[r2SCAN] K2AgBiF6 in P21/c: principal EFG component Vzz at the Bi site = 4.21 ×10²¹ V/m², asymmetry parameter of the electric field gradient at Bi = 0.21, absolute value of the nuclear quadrupole coupling constant of bismuth = 42.9 MHz, highest-frequency Bi NQR line = 7.13 MHz